an α-In2Se3-type monolayer of Al2Se3 at the transition state of uniform reversal with its dipole opposite to the polar form's, the polar form is taken with its fourfold metal below and sixfold above, in an applied vertical field D/ε0, positive upward, atoms held fixed by LDA (remark: not checked against measurements) -> energy difference E − E(polar) under a -2 V/nm external field 106.16 meV per 5-atom cell, energy difference E − E(polar) under a -1 V/nm external field 86.36 meV per 5-atom cell, energy difference E − E(polar) under a -0.4 V/nm external field 74.51 meV per 5-atom cell, energy difference E − E(polar) under a 0 V/nm external field 66.63 meV per 5-atom cell, energy difference E − E(polar) under a 0.4 V/nm external field 58.75 meV per 5-atom cell, energy difference E − E(polar) under a 1 V/nm external field 46.95 meV per 5-atom cell
amorphous 2:1:3 indium-gallium-zinc oxide, O atom (bonded to 4 Zn; 3.16 Å from the defect) at an O vacancy (charge 0; the missing O was bonded to 1 In and 3 Zn; nearest metals In at 1.4 Å, Zn at 1.9 Å, Zn at 2.0 Å, Zn at 2.2 Å and Zn at 3.2 Å) by LAK on r2SCAN geometries (remark: such values missed their lab check; a learned potential made the glass) -> C_Q(¹⁷O) 2.13 MHz
gas-phase electron–TaCl$_2$Br$_3$ collision process yielding the TaClBr$_3$⁺ fragment ion, a neutral Cl atom and 2 free electrons by CCSD(T)//ωB97X-D3(BJ) (remark: not checked against measurements) -> thermodynamic threshold energy at 0 K 10.45 eV
TiO$_2$(001) (anatase, hydroxylated, terminal OH at 4.7 nm⁻²), C atom (bonded to H, O and C) of intact adsorbed MeCHO, coverage 0.78 per nm² by PBEsol ΔSCF on r2SCAN+rVV10 geometries (remark: not checked against measurements; the real surface's full reconstruction is left out; at best metastable, as a reacted form is lower; less sure, as electrons probably drifted into a level that the hole pulls down) -> core-level C 1s binding-energy shift (relative to C bonded to H, O and C in gaseous MeCHO) -0.81 eV
a free-standing (100) film of 4 cation layers cut from antipolar orthorhombic (Pbca) Hf0.5Zr0.5O2, indexed on a 10.0 × 5.2 × 5.1 Å cell, Hf and Zr in alternate planes, bare by PBEsol on r2SCAN+rVV10 geometries (remark: not checked against measurements; it may have no barrier to the lower form; only metastable) -> γ$_{surf}$ (mean of both faces) 1.82 J/m^2, energy difference E − E$_m$ (m: bulk monoclinic P21/c phase) 795.4 meV per cation, size of the vacuum-level shift from one face to the other 0.00 eV
amorphous In-Ga-Zn oxide (In:Ga:Zn = 3:2:1), O atom (bonded to 1 In, 1 Ga and 1 Zn; 1.67 Å from the defect) at interstitial H (charge +1; as a hydroxyl; nearest metals Ga at 2.2 Å, Ga at 2.4 Å, Zn at 2.5 Å, In at 3.0 Å and In at 3.0 Å) by LAK on r2SCAN geometries (remark: such values missed their lab check; a learned potential made the glass) -> C_Q(¹⁷O) -3.45 MHz
rutile tin(IV) oxide, Zn–vacancy defect pair (ZnSn–VO), in its lowest form at each charge by DD-r2SCAN (remark: not checked against measurements) -> (2+/+) defect level above the top of the valence band 0.73 eV, pressure coefficient of the (+2/+1) transition level relative to the valence band maximum -1 meV/GPa, d[E$_C$ − ε(+2/+1)]/dP 54 meV/GPa
one Y atom on free-standing monolayer 1H-MoS2 with O in place of both S atoms of one column by rev-vdW-DF2 on r2SCAN+rVV10 geometries (remark: not checked against measurements) -> through-sheet diffusion barrier from the deepest site 4.29 eV
InGaZnO$_4$ quenched into the amorphous state at 3 K ps⁻¹, In atom (neighbours O at 2.06, 2.08, 2.14, 2.22 and 2.34 Å; nearest metal Ga at 3.03 Å; 4.93 Å from the defect) at an O vacancy holding one H (charge 0; as H on metal; the missing O was bonded to 2 In and 1 Zn; nearest metals In at 1.9 Å, In at 2.1 Å, Zn at 2.1 Å, Ga at 3.3 Å and Zn at 3.4 Å) by HSE06 on r2SCAN geometries (remark: a learned potential made the glass; it may ionize in a larger cell; this form is never the stable one in HSE06) -> spin-up minus spin-down s-electron count in the atomic PAW sphere 0.005 electrons, p-projected spin density integrated over the atomic PAW sphere 0.001 electrons, n$_d$↑ − n$_d$↓ in the atom's PAW sphere 0.000 electrons
ruthenia (P4$_2$/mnm), V_O–N complex, N next to 3 Ru, including the vacancy's formation, N taken from NH3 with release of H2, removed O referred to the pure element by RPBE on rescaled r2SCAN geometries (remark: not checked against measurements; run without spin, though r2SCAN would give the crystal moments) -> solution energy E$_{sol}$ excluding zero-point energy 3.10 eV, zero-point-corrected dissolution energy (zero-point term from r²SCAN) 2.69 eV
isolated Mn adatom on Ti(0001) under 3% biaxial compressive strain by r2SCAN+rVV10 (remark: this method missed its lab check on metal adatoms; the adatom is metastable, as it's lower once it enters or rearranges the surface; probably depends on the cell's size; functionals disagree on its spin; the clean slab's structure differs between functionals) -> energy change on adsorbing an isolated atom on the surface (negative if bound) -3.340 eV
bare monoclinic ZrO2(-111), surface Zr atom (bonded to 6 O, and to O of the adsorbate; 1.4 Å below the adsorbate-free surface's top heavy atom; one of 3 alike) beside intact adsorbed dicobalt hexacarbonyl tert-butylacetylene, coverage 0.75 per nm² by r2SCAN on r2SCAN+rVV10 geometries (remark: at best metastable, as a reacted form is lower; less sure, as electrons probably drifted into a level that the hole pulls down) -> final-state Bader charge of Zr, including the core-hole charge 2.69 e